Computed values

- low-density amorphous InGaZnO4 (5.53 g/cm³), O atom (bonded to 2 In and 1 Ga; 2.84 Å from the defect) at interstitial H (charge -1; as H on metal; nearest metals In at 1.9 Å, In at 2.0 Å, In at 3.6 Å, In at 3.7 Å and In at 3.7 Å): LAK on r2SCAN geometries (remark: such values missed their lab check; a learned potential made the glass; usually not the lowest form at this charge) C_Q (e²qQ/h) of ¹⁷O 4.50 MHz
- amorphous In-Zn oxide (In:Zn = 1:3), O atom (bonded to 2 In and 2 Zn; 2.62 Å from the defect) at an O vacancy holding two H (charge 0; as two H on metals; the missing O was bonded to 2 In and 2 Zn; nearest metals Zn at 1.9 Å, Zn at 2.3 Å, In at 2.4 Å, In at 2.6 Å and Zn at 2.7 Å): r²SCAN (remark: such values missed their lab check; a learned potential made the glass; includes a lasting rearrangement of the glass) C_Q (e²qQ/h) of ¹⁷O 3.30 MHz, electric-field-gradient (EFG) asymmetry η 0.76
- amorphous indium gallium oxide with an atomic In:Ga ratio of 1:1, O atom (bonded to 2 In and 1 Ga; 2.26 Å from the defect) at interstitial H (charge -1; as a hydroxyl; nearest metals Ga at 2.4 Å, In at 2.6 Å, Ga at 2.9 Å, Ga at 3.0 Å and Ga at 3.1 Å): r²SCAN (remark: such values missed their lab check; a learned potential made the glass; metals trap two of the electrons, and in HSE06 such forms are almost never as stable as charge +1; includes a lasting rearrangement of the glass) C_Q (e²qQ/h) of ¹⁷O 4.53 MHz, electric-field-gradient (EFG) asymmetry η 0.50
- amorphous In-Zn oxide (In:Zn = 1:2), O atom (bonded to 3 In and 1 Zn; 3.08 Å from the defect) at an O vacancy (charge 0; the missing O was bonded to 2 In and 3 Zn; nearest metals Zn at 2.0 Å, In at 2.0 Å, Zn at 2.1 Å, In at 2.2 Å and Zn at 2.5 Å): HSE06 on r2SCAN geometries (remark: such values missed their lab check; a learned potential made the glass; it may ionize in a larger cell; the sign means little, as η is near 1) C_Q (e²qQ/h) of ¹⁷O -3.04 MHz
- amorphous In-Ga-Zn oxide (In:Ga:Zn = 5:1:6), O atom (bonded to 1 In, 1 Ga and 2 Zn; 3.54 Å from the defect) at an O vacancy holding one H (charge +1; as H on metal; the missing O was bonded to 2 In and 2 Zn; nearest metals Zn at 2.0 Å, In at 2.2 Å, Zn at 2.2 Å, In at 2.3 Å and Ga at 3.7 Å): LAK on r2SCAN geometries (remark: such values missed their lab check; a learned potential made the glass) C_Q (e²qQ/h) of ¹⁷O 2.80 MHz
- a-In–Ga–Zn–O with cation ratio In:Ga:Zn = 1:3:6, O atom (bonded to 2 Ga at 1.76 to 1.80 Å), pristine, quenched model 1: r2SCAN with semicore states (remark: such values missed their lab check; a learned potential made the glass; the sign means little, as η is near 1) C_Q (e²qQ/h) of ¹⁷O -5.10 MHz
- a-In–Ga–Zn–O with cation ratio In:Ga:Zn = 2:2:1, O atom (bonded to 2 In and 1 Ga at 1.84 to 2.13 Å), pristine, quenched model 3: LAK on r2SCAN geometries (remark: such values missed their lab check; a learned potential made the glass) C_Q (e²qQ/h) of ¹⁷O 3.47 MHz